Within r2SCAN meta-GGA, TiSi3Ge4 (#6) is found to have an enthalpy of formation of 0.16 eV/atom.
Within DFT (PBEsol), MoReSi (#189) is found to have an enthalpy of formation of -0.26 eV/atom.
Within SOGGA, CoCuAg8 (#65) (remark: not the ground state; doubtful: it includes the strain energy of another functional's geometry) is found to have an enthalpy of formation of 0.17 eV/atom.
CuAuCdSiTe4 (#82) was studied in SCAN+rVV10, where its enthalpy of formation equals -0.15 eV/atom.
Y2RuPtZn (#44) was studied in r2SCAN+rVV10, where its enthalpy of formation equals -0.77 eV/atom.
Within r2SCAN+rVV10, Sn2TiO4 (#164) is found to have an enthalpy of formation of -1.88 eV/atom.
indium orthovanadate-III was studied in r2SCAN meta-GGA, where its enthalpy of formation equals -2.28 eV/atom.
Re2SSeTe2 (#156) was studied in r2SCAN+D3(BJ), where its enthalpy of formation equals -0.02 eV/atom.
Within DFT (PBEsol), BaHfN2 (P4/nmm) is found to have an enthalpy of formation of -1.44 eV/atom.
Within optB86b-vdW, B2Al4P5As (#156) is found to have an enthalpy of formation of -0.28 eV/atom.
Mg2Sc2Cu3 (#166) was studied in PET-MAD-S 1.6 (machine-learned potential), where its enthalpy of formation equals -0.15 eV/atom.
Within r2SCAN meta-GGA, In2Al5As6Bi (#160) is found to have an enthalpy of formation of -0.43 eV/atom.
Ga4SnO8 (#12) was studied in MACE-MPA-0 (machine-learned potential), where its enthalpy of formation equals -1.97 eV/atom.
Within DFT (PBEsol), TlCdPCl6 (#149) is found to have an enthalpy of formation of -0.85 eV/atom.
Within DFT (PBEsol), Al4P2AsSb (#156) is found to have an enthalpy of formation of -0.37 eV/atom.
WNbMoAl (#99) was studied in MACE-MPA-0 (machine-learned potential), where its enthalpy of formation equals -0.03 eV/atom.
GdCo2IrPt2 (#74) was studied in r2SCAN meta-GGA (remark: doubtful), where its enthalpy of formation equals -0.43 eV/atom.
ZrCo2Sb2 (#139) was studied in r2SCAN+rVV10, where its enthalpy of formation equals -0.06 eV/atom.
KCoS2 (R3m) was studied in RPA@r2SCAN, where its enthalpy of formation equals -0.84 eV/atom.
AgInSb (P4/nmm) was studied in rSCAN, where its enthalpy of formation equals 0.07 eV/atom.
Within DFT (PBEsol), V4C2AsSe (#187) is found to have an enthalpy of formation of -0.64 eV/atom.
Within r2SCAN+D3(BJ), Ag2TeCl6 (#148) is found to have an enthalpy of formation of -0.71 eV/atom.
LaRu2B2 (#70) was studied in r2SCAN+rVV10, where its enthalpy of formation equals -0.58 eV/atom.
KZn2Cd2As3 (#166) was studied in mBEEF, where its enthalpy of formation equals -0.27 eV/atom.
TiMo2AlN4 (#156) was studied in r2SCAN meta-GGA, where its enthalpy of formation equals -0.89 eV/atom.
Within rVV10, Ga5Al3TeSe7 (P3m1) is found to have an enthalpy of formation of -0.58 eV/atom.
CsK2Al3Bi3H3 (#146) was studied in DFT (PBEsol), where its enthalpy of formation equals -0.26 eV/atom.
Pb4SiGe3 (#160) was studied in optB88-vdW, where its enthalpy of formation equals 0.32 eV/atom.
Within DFT-LDA, Ti3ReAu2 (#123) (remark: doubtful) is found to have an enthalpy of formation of -0.46 eV/atom.
Within PET-OMAD-S+D3(BJ) (machine-learned potential), InGaAlN3 (#8) is found to have an enthalpy of formation of -0.74 eV/atom.
Within SevenNet-0 (machine-learned potential), Ti2CAs (#194) is found to have an enthalpy of formation of -0.97 eV/atom.
Within DFT (PBEsol), Cs4H4Se3S (Cm) is found to have an enthalpy of formation of -0.74 eV/atom.